tetragonal BaLaTe<sub>2</sub>F (P4/nmm, no. 129)
functional: PBEsol
energy of formation: -2.25 eV per atom

trigonal Zr<sub>2</sub>WS<sub>2</sub>Se<sub>4</sub> (P3m1, no. 156)
functional: HSE06
calculated band gap: 0.00 eV

monoclinic K<sub>2</sub>CaSnO<sub>4</sub> (P2/m, no. 10)
functional: HSE06
calculated smallest direct gap: 3.660 eV

hexagonal Ta<sub>3</sub>GaC<sub>2</sub> (P6<sub>3</sub>/mmc, no. 194)
functional: PET-OMAD-S (machine-learned potential)
volume: 13.0 Å³ per atom

cubic Mn<sub>2</sub>RuIn (F-43m, no. 216)
functional: MACE-MPA-0 (machine-learned potential)
bulk modulus: 119 GPa

monoclinic C<sub>12</sub>H<sub>6</sub>N<sub>2</sub>O<sub>2</sub>S<sub>2</sub> (P2<sub>1</sub>/c, no. 14), at a pressure of 2 GPa
functional: GW (G0W0@r²SCAN)
calculated smallest direct gap: 2.267 eV

orthorhombic NiAgPt (Imma, no. 74), at a pressure of 4.5 GPa
functional: PBEsol
calculated band gap: 0.00 eV

monoclinic Ba<sub>2</sub>SnO<sub>2</sub>S<sub>2</sub> (P2<sub>1</sub>/m, no. 11)
functional: r²SCAN
density: 4.902 g/cm³
mean distance to the nearest neighbour: 2.303 Å
lattice constant a: 6.882 Å
lattice constant b: 6.303 Å
lattice constant c: 7.992 Å
β of the conventional cell: 107.0 °